First-principles data

crystal & symmetry & method & d ln M/d ln V & bulk modulus (K) [GPa] \\
\hline
Al$_8$Rh$_2$Mn & Immm & r²SCAN & 1.93 & 130 \\
MnLaGe$_3$ & I4mm & r²SCAN & 1.56 & 71.6 \\
CrP2F & Cmcm & r²SCAN & 0.25 & 69.6 \\
RuBi$_2$AgO$_8$ & Cmmm & r²SCAN & 0.85 & 144 \\